Calculated properties

| Compound | System | Method | Remark | E$_{seg}$ at the most stable segregation site, relative to a substitutional site in bulk IrAl (negative if bound) [eV] |
|---|---|---|---|---|
| Al-site Si at the [1$\bar{1}$0] symmetric tilt Σ3 (111) grain boundary in CsCl-type IrAl | A = 0.62 nm² per solute | r2SCAN | not checked against measurements | -1.06 |